rhombohedral lanthanum aluminate, oxygen vacancy adjacent to a magnesium-for-aluminum substitution (VO–MgAl); hybrid DFT (HSE06) (remark: a level of Mg_Al–v_O may be missing; shallow levels aren't counted); highest stable charge: 2 e; lowest stable charge: -1 e